Computed values

At the DFT (PBE) level, SnGeSi2O8 [C2] (+1.5% biaxial strain in the (001) plane) shows a strain energy of 0.883 meV/atom and a mean in-plane stress (negative in compression) of 0.590 GPa. At the MACE-MPA-0 (machine-learned potential) level, Cu2O [Pn-3m] (+2.4% biaxial strain in the (110) plane) shows a strain energy of 1.956 meV/atom and a mean in-plane stress (negative in compression) of 0.942 GPa.